Simulation summary

Within r2SCAN on HSE06 geometries, a scandium-for-silicon substitution (Sc_Si) in 3C-silicon carbide [#216] (3C polytype, charge 0, spin 1/2, about C3v symmetry, nucleus: Sc with 4 C at 2.10 to 2.17 Å, part of the defect, 2.17 Å from the atom with the most spin) is found to have a net spin on the atom (in its Voronoi cell) of 0.112 electrons.
A complex of a missing oxygen atom and a silicon-for-hafnium substitution (V_O–Si_Hf) in o-hafnium oxide [#29] (charge -1, spin 1/2, on the O site with 3 Hf at a mean 2.10 Å, about C1 symmetry, nucleus: Hf with 7 O at 2.07 to 2.26 Å, 3.15 Å from the atom with the most spin) was studied in DD-PBE0 on HSE06 geometries (remark: the electron may be partly the host's own), where its net spin on the atom (in its Voronoi cell) equals 0.048 electrons.